{"compound": "ScMo5", "space_group": "Cmmm", "method": "DFT-r2SCAN", "lattice parameter a [Å]": 4.460, "unit cell dimension b [Å]": 9.674, "lattice parameter c [Å]": 4.507, "mass density [g/cc]": 8.962, "average nearest-neighbor distance ⟨d_NN⟩ [Å]": 2.711}
{"compound": "Au3InSnBi", "space_group": "R3, No. 146", "method": "DFT-r2SCAN", "lattice parameter a [Å]": 6.583, "lattice parameter c [Å]": 11.20, "mass density [g/cc]": 12.25, "average nearest-neighbor distance ⟨d_NN⟩ [Å]": 2.867}
{"compound": "Mg2Sc2Ir4B", "space_group": "I4/mmm, No. 139", "method": "DFT-r2SCAN", "lattice parameter a [Å]": 6.014, "lattice parameter c [Å]": 7.543, "mass density [g/cc]": 11.18, "average nearest-neighbor distance ⟨d_NN⟩ [Å]": 2.276}
{"compound": "InGaAsSb", "space_group": "Pmm2", "system": "-3% uniaxial strain along [100]", "method": "DFT-r2SCAN", "lattice parameter a [Å]": 4.181, "unit cell dimension b [Å]": 4.337, "lattice parameter c [Å]": 12.46, "mass density [g/cc]": 5.606, "average nearest-neighbor distance ⟨d_NN⟩ [Å]": 2.604, "shortest bond length from Ga to its first coordination sphere [Å]": 2.494}
{"compound": "magnesium metasilicate post-perovskite", "system": "+2% uniaxial strain along [010]", "experiment": "unstrained MgSiO3 (enstatite, Pbca): density = 3.2 g/cm³ (298 K)", "method": "DFT-r2SCAN", "lattice parameter a [Å]": 2.683, "unit cell dimension b [Å]": 9.275, "lattice parameter c [Å]": 6.631, "mass density [g/cc]": 4.041, "average nearest-neighbor distance ⟨d_NN⟩ [Å]": 1.848, "shortest bond length from Si to its first coordination sphere [Å]": 1.789}
{"compound": "NaSc2BiO6", "space_group": "R3, No. 146", "method": "DFT-HSE06", "lattice parameter a [Å]": 5.468, "lattice parameter c [Å]": 14.69, "mass density [g/cc]": 5.472, "average nearest-neighbor distance ⟨d_NN⟩ [Å]": 2.082, "shortest bond length from Sc to its first coordination sphere [Å]": 2.029, "largest Sc–ligand distance in the first coordination shell [Å]": 2.247}
{"compound": "P4Te3", "space_group": "R-3m, No. 166", "system": "at 1.5 GPa", "method": "r2SCAN+D3(BJ)", "lattice parameter a [Å]": 3.793, "lattice parameter c [Å]": 36.18, "mass density [g/cc]": 5.599, "average nearest-neighbor distance ⟨d_NN⟩ [Å]": 2.642, "first-shell ⟨d⟩ at the P site [Å]": 2.656}
{"compound": "ZnAl4As4S", "space_group": "R3m, No. 160", "system": "+1.6% biaxial strain in the (0001) plane", "method": "DFT-r2SCAN", "lattice parameter a [Å]": 4.051, "lattice parameter c [Å]": 48.19, "mass density [g/cc]": 3.674, "average nearest-neighbor distance ⟨d_NN⟩ [Å]": 2.418, "shortest bond length from Al to its first coordination sphere [Å]": 2.284, "largest Al–ligand distance in the first coordination shell [Å]": 2.473}
{"compound": "Sn4GeTe5", "space_group": "I4", "method": "DFT-r2SCAN", "lattice parameter a [Å]": 9.963, "lattice parameter c [Å]": 6.379, "mass density [g/cc]": 6.218, "average nearest-neighbor distance ⟨d_NN⟩ [Å]": 2.965, "shortest bond length from Ge to its first coordination sphere [Å]": 2.767, "largest Ge–ligand distance in the first coordination shell [Å]": 3.073}
{"compound": "magnesium metagermanate ilmenite", "experiment": "a = 4.936, c = 13.76 Å (ilmenite, high-pressure form), density = 4.97 g/cm³ (ilmenite)", "method": "DFT-PBEsol", "lattice parameter a [Å]": 4.962, "lattice parameter c [Å]": 13.76, "mass density [g/cc]": 4.923, "average nearest-neighbor distance ⟨d_NN⟩ [Å]": 1.902, "mean interatomic distance between germanium and its 6 nearest neighbouring atoms [Å]": 1.916}
{"compound": "Ta5Mo", "space_group": "P-3m1, No. 164", "method": "DFT-r2SCAN", "lattice parameter a [Å]": 4.634, "lattice parameter c [Å]": 5.673, "mass density [g/cc]": 15.75, "average nearest-neighbor distance ⟨d_NN⟩ [Å]": 2.817}
{"compound": "SrCaMg4Ga2Sn2", "space_group": "Amm2, No. 38", "method": "DFT-r2SCAN", "lattice parameter a [Å]": 6.439, "unit cell dimension b [Å]": 6.445, "lattice parameter c [Å]": 12.14, "mass density [g/cc]": 3.967, "average nearest-neighbor distance ⟨d_NN⟩ [Å]": 2.866}
{"compound": "IrGaO4", "space_group": "Cmmm, No. 65", "method": "DFT-r2SCAN", "lattice parameter a [Å]": 6.318, "unit cell dimension b [Å]": 6.421, "lattice parameter c [Å]": 3.070, "mass density [g/cc]": 8.692, "average nearest-neighbor distance ⟨d_NN⟩ [Å]": 1.945, "mean interatomic distance between gallium and its 6 nearest neighbouring atoms [Å]": 1.976}
{"compound": "In3Al3Sb2As4", "space_group": "P3m1, No. 156", "system": "at 2 GPa", "method": "DFT-HSE06", "lattice parameter a [Å]": 4.240, "lattice parameter c [Å]": 20.73, "mass density [g/cc]": 4.982, "average nearest-neighbor distance ⟨d_NN⟩ [Å]": 2.544, "shortest bond length from Al to its first coordination sphere [Å]": 2.429, "largest Al–ligand distance in the first coordination shell [Å]": 2.635}
{"compound": "Zr4AsN2S", "space_group": "P-6m2, No. 187", "method": "DFT-r2SCAN", "lattice parameter a [Å]": 3.427, "lattice parameter c [Å]": 12.11, "mass density [g/cc]": 6.737, "average nearest-neighbor distance ⟨d_NN⟩ [Å]": 2.404}
{"compound": "Ga3BP4", "space_group": "R3m, No. 160", "method": "DFT-r2SCAN", "lattice parameter a [Å]": 3.705, "lattice parameter c [Å]": 36.55, "mass density [g/cc]": 3.942, "average nearest-neighbor distance ⟨d_NN⟩ [Å]": 2.209, "shortest bond length from Ga to its first coordination sphere [Å]": 2.305, "largest Ga–ligand distance in the first coordination shell [Å]": 2.352}
{"compound": "Ga2AlNAs2", "space_group": "I-4m2", "system": "at 5 GPa", "method": "DFT-r2SCAN", "lattice parameter a [Å]": 3.692, "lattice parameter c [Å]": 15.49, "mass density [g/cc]": 5.195, "average nearest-neighbor distance ⟨d_NN⟩ [Å]": 2.213, "shortest bond length from N to its first coordination sphere [Å]": 2.067, "largest N–ligand distance in the first coordination shell [Å]": 2.067}
{"compound": "Ba2AuP", "space_group": "Fm-3m", "system": "-1.5% biaxial strain in the (111) plane", "method": "DFT-r2SCAN", "lattice parameter a [Å]": 7.843, "mass density [g/cc]": 6.925, "average nearest-neighbor distance ⟨d_NN⟩ [Å]": 3.372, "shortest bond length from Ba to its first coordination sphere [Å]": 3.371, "largest Ba–ligand distance in the first coordination shell [Å]": 3.468, "relative change in the (111) interplanar spacing [%]": 1.485}
{"compound": "InAl4P3As2", "space_group": "R3m, No. 160", "system": "at 4.5 GPa", "method": "DFT-r2SCAN", "lattice parameter a [Å]": 3.922, "lattice parameter c [Å]": 48.08, "mass density [g/cc]": 3.621, "average nearest-neighbor distance ⟨d_NN⟩ [Å]": 2.364, "shortest bond length from In to its first coordination sphere [Å]": 2.461, "largest In–ligand distance in the first coordination shell [Å]": 2.580}
{"compound": "ZrTa2Ru", "space_group": "P4mm, No. 99", "method": "DFT-r2SCAN", "lattice parameter a [Å]": 3.215, "lattice parameter c [Å]": 6.878, "mass density [g/cc]": 12.94, "average nearest-neighbor distance ⟨d_NN⟩ [Å]": 2.798}
{"compound": "YZnSn2", "space_group": "P4/nmm, No. 129", "method": "DFT-PBEsol", "lattice parameter a [Å]": 4.306, "lattice parameter c [Å]": 9.664, "mass density [g/cc]": 7.258, "average nearest-neighbor distance ⟨d_NN⟩ [Å]": 2.933}
{"compound": "LaTiTaO6", "space_group": "P-31c, No. 163", "system": "-0.5% biaxial strain in the (0001) plane", "method": "DFT-r2SCAN", "lattice parameter a [Å]": 5.191, "lattice parameter c [Å]": 10.39, "mass density [g/cc]": 6.353, "average nearest-neighbor distance ⟨d_NN⟩ [Å]": 2.015, "shortest bond length from O to its first coordination sphere [Å]": 1.957, "largest O–ligand distance in the first coordination shell [Å]": 1.980}
{"compound": "MgZnSnO4", "space_group": "Imma, No. 74", "method": "DFT-r2SCAN", "lattice parameter a [Å]": 6.007, "unit cell dimension b [Å]": 6.220, "lattice parameter c [Å]": 8.586, "mass density [g/cc]": 5.639, "average nearest-neighbor distance ⟨d_NN⟩ [Å]": 2.015}
{"compound": "SrPt2Zn3", "space_group": "P6/mmm", "method": "DFT-r2SCAN", "lattice parameter a [Å]": 5.573, "lattice parameter c [Å]": 4.090, "mass density [g/cc]": 10.18, "average nearest-neighbor distance ⟨d_NN⟩ [Å]": 2.704, "shortest bond length from Zn to its first coordination sphere [Å]": 2.602, "largest Zn–ligand distance in the first coordination shell [Å]": 2.786}